Calculated properties

LAK on r²SCAN geometries gives a Ga atom (bonded to 4 O; 3.42 Å from the defect) at an O vacancy (charge +2; the missing O was bonded to 3 In and 1 Ga; nearest metals In at 2.2 Å, Ga at 2.4 Å, In at 2.4 Å, In at 2.6 Å and Ga at 3.4 Å) in amorphous InGaZnO4 (remark: such values missed their lab check; a learned potential made the glass) a quadrupole coupling C_Q of ⁷¹Ga of 18.9 MHz.